At the PBEsol level, Si: silicon with 2 Pd and 1 H added, in charge state +1, structure 9ab816 shows an E − E_start of -0.31 eV.
At the PBEsol level, HfO2: monoclinic HfO2 with 3 H added, in charge state +1, structure 498463 shows an E − E_start of -0.48 eV.